Computed values

[RPBE//r2SCAN+rVV10] FeF3(01-12) at its fivefold site, reaction Fe* + 3 F* + 2 SiCl4(g) → Fe vacancy + FeFCl2(g) + 2 SiFCl3(g) at a top Fe atom (originally bonded to 5 F), 1.33 nm² cell (remark: r2SCAN+rVV10 missed its lab check on which materials etch): ΔE_rxn per atom removed (overall reaction) = 0.97 eV
[ωB97M-V//r2SCAN+rVV10] (111) facet of SrF2, reaction Sr* + 2 F* + NH3(g) → Sr vacancy + SrF2(NH3)(g) at a top Sr atom (originally bonded to 7 F), surface area of 1.29 nm² per cell (remark: not checked against measurements): ΔE_rxn per atom removed (overall reaction) = 6.02 eV
[ωB97M-V//r2SCAN+rVV10] InF3 (bulk) (space group R-3c), etch reaction InF3(s) + 2 Htfac(g) → InF(tfac)2(g) + 2 HF(g) (tfac = trifluoroacetylacetonate) (remark: only r2SCAN+rVV10 has a lab check's verdict): ΔE_rxn per atom removed (overall reaction) = 2.11 eV
[r2SCAN+rVV10] β-ZrF4(100) with one added ZrF4 unit, reaction Zr* + 4 F* + 2 Hacnac(g) → ZrF2(acnac)2(g) + 2 HF(g) (acnac = 4-iminopent-2-en-2-olate) at the added Zr atom (originally bonded to 6 F), 1.54 nm² cell (remark: this method missed its lab check on which materials etch): ΔE_rxn per atom removed (overall reaction) = 1.96 eV
[RPBE//r2SCAN+rVV10] chlorinated m-HfO2(-111), Cl areal density 9.2 × 10¹⁴ cm⁻², reaction Hf* + 4 Cl* + 3 iPrOH(g) → Hf vacancy + HfCl(OiPr)3(g) + 3 HCl(g) at a top Hf atom (originally bonded to 4 O and 3 Cl), surface area of 1.31 nm² per cell (remark: r2SCAN+rVV10 missed its lab check on which materials etch; includes the strain of a crowded layer; may include a rearrangement of the surface): ΔE_rxn per atom removed (overall reaction) = -1.68 eV
[r2SCAN+rVV10] (111)-oriented β-PbF2 surface, reaction Pb* + 2 F* + H2(g) → Pb vacancy + PbHF(g) + HF(g) at a top Pb atom (originally bonded to 7 F), surface area of 1.35 nm² per cell (remark: this method missed its lab check on which materials etch; may include a rearrangement of the surface; the vacancy's form may be peculiar to r2SCAN+rVV10): ΔE_rxn per atom removed (overall reaction) = 4.10 eV
[r2SCAN+rVV10] (111) facet of CaF2, reaction Ca* + 2 F* + 2 PMe3(g) → Ca vacancy + CaF2(PMe3)2(g) at a top Ca atom (originally bonded to 7 F), surface area of 1.52 nm² per cell (remark: not checked against measurements): ΔE_rxn per atom removed (overall reaction) = 4.88 eV
[rev-vdW-DF2//r2SCAN+rVV10] unpassivated CoO(100) surface, reaction Co* + 2 CH3COOH(g) → Co vacancy holding 2 H + Co(CH3COO)2(g) at a top Co atom (originally bonded to 5 O), surface area of 1.42 nm² per cell (remark: r2SCAN+rVV10 missed its lab check on which materials etch; a structure isn't fully relaxed; another spin state is close in energy; its electronic state is in doubt): ΔE_rxn per atom removed (overall reaction) = -0.13 eV
[RPBE//r2SCAN+rVV10] LaCl3(10-10), reaction La* + 3 Cl* + 2 PF3(g) → La vacancy + LaCl3(PF3)2(g) at a top La atom (originally bonded to 8 Cl), 1.96 nm² cell (remark: not checked against measurements): ΔE_rxn per atom removed (overall reaction) = 2.06 eV
[HSE06-D3(BJ)//r2SCAN+rVV10] MgF2(110), reaction Mg* + 2 F* + 2 NMe3(g) → Mg vacancy + MgF2(NMe3)2(g) at a top Mg atom (originally bonded to 5 F), 1.58 nm² cell (remark: not checked against measurements): ΔE_rxn per atom removed (overall reaction) = 3.50 eV
[r2SCAN+rVV10] (-111)-oriented β-ZrF4 surface, reaction Zr* + 4 F* + 3 H(Me2amd)(g) → Zr vacancy + ZrF(Me2amd)3(g) + 3 HF(g) (Me2amd = N,N'-dimethylacetamidinate) at a top Zr atom (originally bonded to 6 F), surface area of 1.80 nm² per cell (remark: this method missed its lab check on which materials etch): ΔE_rxn per atom removed (overall reaction) = 4.16 eV
[HSE06-D3(BJ)//r2SCAN+rVV10] AgCl(100), reaction Ag* + Cl* + HI(g) → Ag vacancy + AgI(g) + HCl(g) at a top Ag atom (originally bonded to 4 Cl), 1.81 nm² cell (remark: r2SCAN+rVV10 missed its lab check on which materials etch; the whole slab distorted, so it may not be the real surface): ΔE_rxn per atom removed (overall reaction) = 2.25 eV
[ωB97M-V//r2SCAN+rVV10] α-Al2O3 (0001), clean surface, reaction Al* + 3 HCl(g) + 2 CH3CN(g) → Al vacancy holding 3 H + AlCl3(CH3CN)2(g) at a top Al atom (originally bonded to 3 O), surface area of 1.37 nm² per cell (remark: not checked against measurements): ΔE_rxn per atom removed (overall reaction) = -2.86 eV
[HSE06-D3(BJ)//r2SCAN+rVV10] GaF3(01-12) at its fivefold site, reaction Ga* + 3 F* + 3 Zn(C2H5)2(g) → Ga vacancy + Ga(C2H5)3(g) + 3 ZnF(C2H5)(g) at a top Ga atom (originally bonded to 5 F), 2.01 nm² cell (remark: r2SCAN+rVV10 missed its lab check on which materials etch): ΔE_rxn per atom removed (overall reaction) = 3.47 eV
[r2SCAN+rVV10] CuCl2 (bulk) (space group C2/m), etch reaction CuCl2(s) + 2 Hacnac(g) → Cu(acnac)2(g) + 2 HCl(g) (acnac = 4-iminopent-2-en-2-olate): ΔE_rxn per atom removed (overall reaction) = 1.45 eV
[RPBE//r2SCAN+rVV10] CuI(110), reaction Cu* + I* + CH4(g) → Cu vacancy + Cu(CH3)(g) + HI(g) at a top Cu atom (originally bonded to 3 I), 1.52 nm² cell (remark: r2SCAN+rVV10 missed its lab check on which materials etch; includes a rearrangement of the surface; the vacancy's form may be peculiar to r2SCAN+rVV10): ΔE_rxn per atom removed (overall reaction) = 3.48 eV